DFT results

Crystal; Space group; Case; Method; Mean lattice constant a (of the host's cell) [Å]
Mo (molybdenum); Im-3m, no. 229; ordered alloy formed by replacing 1 out of every 16 Mo atoms with Zr, neutral Mo15Zr cell of symmetry Pm-3m; PBEsol; 3.149